Simulation summary

r2SCAN gives Ca4Ga2Sn5 in P2/m a width of the hyperbolic region of 0.00 eV and an average interband ε₂ between 800 and 2500 nm of 49.
r2SCAN predicts that Ni2Al in Pnma has a width of the hyperbolic region of 0.00 eV and an average interband ε₂ between 800 and 2500 nm of 28.
r2SCAN predicts that Mg3Zn2Ga4 in C2/m has a width of the hyperbolic region of 0.00 eV and an average interband ε₂ between 800 and 2500 nm of 39.
r2SCAN gives Ba2PtZn in Amm2 a width of the hyperbolic region of 0.00 eV and an average interband ε₂ between 800 and 2500 nm of 25.
r2SCAN gives Pd5P2 in C2/c a width of the hyperbolic region of 0.00 eV and an average interband ε₂ between 800 and 2500 nm of 41.
r2SCAN gives Ta3NbW2 in P4/mmm a width of the hyperbolic region of 0.00 eV and an average interband ε₂ between 800 and 2500 nm of 35.
r2SCAN+rVV10 predicts that BiTiS2 in P3m1 has a width of the hyperbolic region of 0.00 eV and an average interband ε₂ between 800 and 2500 nm of 23.
r2SCAN predicts that Sr2MgPd2 in C2/m has a width of the hyperbolic region of 0.00 eV and an average interband ε₂ between 800 and 2500 nm of 33.
r2SCAN gives Ca4YIn5 in P4/mmm a width of the hyperbolic region of 0.00 eV and an average interband ε₂ between 800 and 2500 nm of 21.
r2SCAN predicts that SrPtIn in P-62m has a width of the hyperbolic region of 0.00 eV and an average interband ε₂ between 800 and 2500 nm of 35.
r2SCAN gives Sr2Rh3Ge5 in Ibam a width of the hyperbolic region of 0.00 eV and an average interband ε₂ between 800 and 2500 nm of 36.
r2SCAN gives Y2RuGa2 in C2/m a width of the hyperbolic region of 0.00 eV and an average interband ε₂ between 800 and 2500 nm of 36.
r2SCAN gives Ni2PdGa2 in P4/mbm a width of the hyperbolic region of 0.00 eV and an average interband ε₂ between 800 and 2500 nm of 33.
r2SCAN predicts that Ag4In2Ga5 in Immm has a width of the hyperbolic region of 0.00 eV and an average interband ε₂ between 800 and 2500 nm of 96.
r2SCAN gives La5PdGa2 in Pbam a width of the hyperbolic region of 0.00 eV and an average interband ε₂ between 800 and 2500 nm of 44.
r2SCAN gives RhPt2Ge4 in R-3m a width of the hyperbolic region of 0.00 eV and an average interband ε₂ between 800 and 2500 nm of 33.